DFT results

Calculations on a Ga atom (in a molecule with no bond to the surface; bonded to 3 C) of intact adsorbed GaEt3 on Ru(0001), with a full layer of H in fcc hollows (coverage 0.99 per nm²) with r²SCAN ΔSCF on r²SCAN+rVV10 geometries (remark: not checked against measurements) yield an initial-state part of the Ga 2p3/2 shift (relative to Ga bonded to 3 C in gaseous GaEt3, after adding the adsorbate-free surface's work function) of 0.06 eV.